Calculated properties

HISS predicts that O_i near the a-ZrO$_{2}$/a-Al$_{2}$O$_{3}$ interface (5.1 Å into the amorphous Al2O3 from interface 2, bonded to 2 O at charge +2, bonded to 3 Al at charge -2) (remark: one site in one model; a metastable level in HSE06; the defect moves or rebonds away from this site; not converged with the cell's size; the same calculation in HSE06 missed its lab check) has a thermodynamic charge-state transition energy (-1/-2) measured from the valence band top of amorphous ZrO$_{2}$ of 2.09 eV.

r²SCAN gives a pair of substitutional molybdenum (replacing ruthenium) and interstitial hydrogen atoms in ruthenium in #194 (96-site supercell, 4.51 Å apart, sharing 1 host neighbour, H beside 6 Ru) an excess relaxation volume of the pair over the two separated defects combined of -0.1 Å3, a maximum displacement d$_{max}$ of the host atoms of 0.05 Å, a net Bader charge of molybdenum of 0.83 e, a minimum Mo-Ru distance of 2.62 Å, an off-center displacement of Mo of 0.01 Å and a net Bader charge of hydrogen of -0.20 e.

HSE06//r2SCAN+rVV10 predicts that the removal of one surface atom as AlF3(g) on AlN(0001) carrying 0.75 F per outermost Al atom, with 4.0 N/nm² each replaced by 3 F (1.00 nm² cell) (remark: not checked against measurements; a rebuilt layer, which a real surface needn't reach; an upper bound; the polar slab has an unscreened field) has an energy cost of removal at the easiest site found, with any ligands abstracted from the surface of 2.67 eV.

PBEsol predicts that the band of the O-H stretch of weakly hydrogen-bonded OH bonded to Si (one mode per cell) at the reacting site before the step O-HfBr3* + H2S → O-HfBr2(SH)* + HBr (earlier: HfBr4 binds at O-H and loses Br as HBr) on (101)-oriented alpha-cristobalite SiO$_{2}$ with 4.9 Q3 Si-OH surface sites per nm² (1.6 nm² cell) (remark: not checked against measurements; rough, from few k-points) has a per-cell infrared absorption intensity summed over x and y in the surface plane of 810 km/mol.

RPBE//rev-vdW-DF2 gives Cu(acac)2 adsorbed on Al-terminated θ-CuAl2(001) precovered with 10.9 O per nm² (1.83 nm² cell, acac: acetylacetonate) (remark: the same calculation in rev-vdW-DF2 missed its lab check on clean surfaces; the surface itself rearranges; the layer rearranges into a lower form than its reference; an adsorbed state may be short-lived; it may split as it lands; the layer has a lower arrangement that the search missed; the clean surface was searched harder than the layer; it binds differently on the clean surface) a ΔΔE_ads vs. clean surface (positive = weaker binding) of 0.46 eV.

transition-state theory on RPBE//r2SCAN+rVV10 predicts that the reaction O-Si(OEt)3* + H2O → O-Si(OH)(OEt)2* + EtOH (co-reactant's ligand exchange; following O-H* + Si(OEt)4 → O-Si(OEt)3* + EtOH; the grafted Si is bonded to one O of the surface) on hydroxylated α-Al$_{2}$O$_{3}$(0001) (15.3 bridging OH nm⁻²) (1.37 nm² cell) (remark: r2SCAN+rVV10 missed its lab check on barriers) has a log10 of the reaction rate per free site (s⁻¹) from the gas phase at 1 Torr and 100 °C of -23.2, a log10 of the reaction rate per free site (s⁻¹) from the gas phase at 1 Torr and 200 °C of -18.1, a log10 of the reaction rate per free site (s⁻¹) from the gas phase at 1 Torr and 300 °C of -14.8 and a log10 of the reaction rate per free site (s⁻¹) from the gas phase at 1 Torr and 400 °C of -12.5.

ωB97M-V//r2SCAN+rVV10 predicts that the reaction O-InMe(dmp)* + H2O → O-In(OH)(dmp)* + CH4 (co-reactant's ligand exchange; following O-H* + InMe2(dmp) → O-InMe(dmp)* + CH4; the grafted In is bonded to one O and one OH of the surface; dmp = 3-dimethylaminopropyl) on hydroxylated bixbyite In$_{2}$O$_{3}$(111) with 3.4 bridging OH/nm² (1.78 nm² cell) (remark: r2SCAN+rVV10 missed its lab check on barriers; a higher saddle may lie on the way; the barrier may be largely the molecule's release from another site; the saddle covers only part of the step) has a barrier height referenced to the adsorbed state of 1.65 eV, a ΔE$_{TS}$ with reactants at infinite separation as reference of 0.57 eV and a reverse activation energy from the adsorbed products of 1.46 eV.

HSE06-D3(BJ) on r2SCAN+rVV10 geometries gives a bilayer of GaSe-type Ga2SSe (Se-Ga-Ga-S from the bottom) on GaSe in AbbA CaaC stacking (sites lettered from the bottom, anions in capitals, strained to a common lattice) (remark: not checked against measurements) a Δφ (electrostatic potential in vacuum, above minus below) of -200.1 mV.

PBEsol on HSE06 geometries predicts that S incorporated on the O sublattice complexed with S incorporated on the O sublattice in monoclinic hafnium oxide (charge -1, spin 1/2, on the O site with 3 Hf at a mean 2.08 Å and the O site with 3 Hf at a mean 2.08 Å, about C1 symmetry, nucleus: S with 4 Hf at 2.40 to 3.09 Å and 1 O at 2.72 Å, part of the defect, 2.41 Å from the atom with the most spin) has a quadrupole coupling constant (QCC) eQV_zz/h for sulfur-33 of -6.83 MHz and a Voronoi spin population of the atom of 0.015 electrons.

PBEsol on r2SCAN geometries predicts that an extra La atom in amorphous Ru46W28N26 (relaxed from the largest voids, mean over sites) (remark: the same calculation in r2SCAN missed its lab check; a learned potential made the glass; an estimate, as the glass settled further at some sites; a lower path may be missing; single hops understate the barrier to diffusion) has a transition-state solution energy for the easiest hop, relative to bulk lanthanum of 1.29 eV.

CCSD(T)//ωB97X-D3(BJ) gives the gas-phase dissociation MoOCl(NEtMe) → MoCl(NEtMe) + O (remark: not checked against measurements; some of this molecule's thresholds have a large triples correction; a ground state's spin is unsure) a bond dissociation energy D_0 of 6.64 eV.

r2SCAN on HSE06 geometries predicts that Sn incorporated on the Mg sublattice in B1 magnesium oxide (charge +1, spin 1/2, about Oh symmetry, nucleus: Mg with 6 O at 2.09 to 2.11 Å, 5.96 Å from the atom with the most spin, mean of 12 alike) (remark: this charge is never the stable one) has a ²⁵Mg quadrupolar coupling constant C$_{Q}$ of 0.19 MHz and a Voronoi spin population of the atom of 0.001 electrons.

r2SCAN+rVV10 gives the reaction H* + H* → H2(g) (recombinative desorption) at two bonded surface atoms (B-H and N-H) on otherwise uncovered (10$\bar{1}$0) surface of GaN (1.32 nm² cell) a ZPVE correction to the activation barrier of -0.18 eV and a ΔZPE of reaction (to separated products) of -0.30 eV.

PBEsol on HSE06 geometries gives Ir on Si's site in 4H-SiC in P63mc (4H polytype, charge 0, spin 1/2, on the hexagonal site of Si, about Cs symmetry, nucleus: Ir with 4 C at 1.99 to 2.05 Å, part of the defect and with the most spin) (remark: transition-metal guests' couplings missed their lab check; much of the isotropic part may be the PAW potential's error; the PAW potential made test molecules' isotropic parts too large; the orbital term is left out, and may be large; the isotropic part lacks core polarization) a ¹⁹³Ir isotropic hyperfine coupling constant A$_{iso}$ of -12.5 MHz.

r2SCAN with half a core hole predicts that an O atom (neighbours Ga at 1.84 Å (which has 4 O), In at 2.14 Å (6 O), In at 2.15 Å (5 O)) in In-Ga-O in the amorphous phase (In:Ga at. ratio 2:1) (defect-free, quenched sample 3, 1 eV broadening, energy scale calibrated to ZnO's measured peak) (remark: such values missed their lab check; a learned potential made the glass) has an oxygen K-edge photoabsorption onset (defined by σ reaching 0.25 Mb) of 531.95 eV, a centre of gravity of the oxygen K-edge X-ray absorption spectrum over 528–548 eV of 538.49 eV, an O K-edge XAS peak position (1st of 3 peaks) of 534.5 eV, an energy of the 2nd of 3 maxima in the oxygen K-edge X-ray absorption spectrum of 536.7 eV and a position of the 3rd of 3 oxygen K-edge X-ray absorption peaks of 540.3 eV.

r²SCAN gives beryllium in #194 (in shear on (0001) along [2-1-10], other stresses relaxed) a true shear stress at a shear strain of 1.4% of 2.45 GPa, a true shear stress at a shear strain of 3.5% of 6.03 GPa, a true shear stress at a shear strain of 7% of 11.5 GPa, a true shear stress at a shear strain of 10.5% of 16.1 GPa, a true shear stress at a shear strain of 14% of 19.2 GPa and a true shear stress at a shear strain of 15.8% of 19.9 GPa.

r²SCAN gives vanadium incorporated on the Mg sublattice in sellaite (magnesium fluoride) a V–F nearest-neighbour bond length for charge +1 of 1.94 Å, a distance of the V atom from the lattice site, charge +1 of 0.00 Å, a V–F nearest-neighbour bond length for charge 0 of 2.06 Å and a distance of the V atom from the lattice site, charge 0 of 0.00 Å.

HSE06 ΔSCF gives an O atom (bonded to 1 Si at 1.61 Å and 2 Hf at 2.15 to 2.32 Å; 3.3 Å from the defect's centre; 0.4 Å into the amorphous HfO2 from the SiO2/HfO2 interface nearest the channel's lower face) at Si on Hf's site (charge 0; 1.9 Å into the amorphous HfO2 from the SiO2/HfO2 interface nearest the channel's lower face) in a stack of HfO$_{2}$/SiO$_{2}$ (IL)/Si(001) (remark: atoms' shifts narrowly missed their lab check; one small model of the interface; includes a wider rearrangement of the stack; includes this model's interface dipole) an O 1s CLS vs. the average BE in the interior of the defect-free a-SiO$_{2}$ layer atop the channel of -0.96 eV.

DD-r2SCAN gives substitutional Pt complexed with substitutional Bi in diamond cubic silicon (in its lowest form at each charge) (remark: the spin is unsure) a defect relaxation volume for q = 0 of 14.2 Å3, a (dE_f/dε_∥)_min over orientations, (001) biaxial strain, tension positive, q = 0 of -198 meV/%, an upper bound over defect orientations of the formation energy change per unit tensile biaxial strain in the (001) plane, defect charge 0 of -47 meV/%, a dE_f/dε for uniaxial stress ∥ [110] (ε > 0 in tension, q = 0, min. over orientations) of -155 meV/% and a dE_f/dε for uniaxial stress ∥ [110] (ε > 0 in tension, q = 0, max. over orientations) of 11 meV/%.

HSE06 predicts that Zn migration by the interstitial mechanism in zinc-blende GaAs in F-43m (path: the lowest for long-range travel, charge 0) (remark: a rival form or path lies close; the same calculation in r2SCAN missed its lab check) has a migration volume ΔV$_{m}$ = ∂E$_{m}$/∂P of -0.1 Å3, a minimum ∂E$_{m}$/∂ε$_{biax}$ over orientations, (001) plane, tensile strain positive of -25 meV/%, a rate of change of the diffusion barrier with equibiaxial tensile strain in the (001) plane, highest value over orientations of 52 meV/%, a (∂E$_{m}$/∂ε)_min over orientations, uniaxial stress along [110], tension positive of -20 meV/% and a largest (most positive) strain coefficient of the migration energy among orientations, under uniaxial tension along [110] of 32 meV/%.

optB88-vdW//rev-vdW-DF2 gives the reaction ScCp3* → Sc(cyclo[CCHCHCHCH])Cp2* + H* on Al/Sc-terminated Al3Sc(111) precovered with 10.3 Sc per nm² (2.03 nm² cell) (remark: the same calculation in rev-vdW-DF2 missed its lab check on clean surfaces' barriers; an adsorbed state may be short-lived; it may split as it lands; the barrier may be far too high, as the top wasn't joined to the reactant; no saddle, as the path falls straight to the products; further bonds break past the saddle) a proposed-path barrier height above the adsorbed initial state of 0.41 eV.

r2SCAN+rVV10 gives a parallel bilayer of H-WTe2 on HfS2 in AbC AbA stacking (sites lettered from the bottom, anions in capitals, strained to a common lattice) (remark: not checked against measurements; rough, as the gap is nearly or fully closed) a VBM at K relative to the vacuum level above of -4.925 eV, a VBM weight on layer 1 from the bottom of 0.00 %, a VBM weight on layer 2 from the bottom of 100 %, a M-point conduction-band minimum (CBM) measured from the upper-surface vacuum level of -4.904 eV, a proportion of the conduction-band-edge state localised in layer 1 from the bottom of 98 % and a proportion of the conduction-band-edge state localised in layer 2 from the bottom of 2 %.

r2SCAN with semicore states gives a Ga atom (bonded to 4 O at 1.83 to 1.87 Å) (the lower in coupling of 2 such) in Ga-Zn-O in the amorphous phase (Ga:Zn at. ratio 1:1) (defect-free, quenched sample 7) (remark: such values missed their lab check; a learned potential made the glass) a gallium-71 quadrupolar coupling C_Q of 15.9 MHz.

LDA gives the polar Pca2₁ phase of ZrO$_{2}$ with 6.25 cat.% La and compensating vacancies on 1.56% of O sites (clamped to the polar phase's (111) plane at -1% biaxial strain, in its own lowest orientation, one quasi-random Zr30La2O63 cell) (remark: not checked against measurements) a shortest cell edge in the pseudocubic setting of 5.024 Å, a length of the middle pseudocubic axis of 5.069 Å and a longest edge of the pseudocubic cell of 5.213 Å.